Computed values

SiH3 on α-cristobalite SiO2(101) with 4.9 single silanols per nm² (molecularly adsorbed at 0.61 per nm²) was studied in rev-vdW-DF2//r2SCAN+rVV10 (remark: the same calculation in r2SCAN+rVV10 missed its lab check), where its adsorption energy (negative if bound) equals -0.19 eV.

Within rev-vdW-DF2//r2SCAN+rVV10, pyridine adsorbed on Si(111), with one H on each top Si atom (coverage 0.87 per nm², intact) (remark: not checked against measurements) is found to have an adsorption energy (negative if bound) of -0.31 eV.